When the elementary step CHCHO* + O* → CCHO* + OH* on Mo(321) is calculated with r2SCAN+rVV10//rev-vdW-DF2 (remark: not checked against measurements), the energy of reaction with all species adsorbed separately is 0.06 eV.
We ran r2SCAN+rVV10//rev-vdW-DF2 on the elementary step CH$_2$CHCHCO* + O* → CHCHCHCO* + OH* on Ru(0001) (remark: not checked against measurements) and found that its energy of reaction with all species adsorbed separately is 0.37 eV.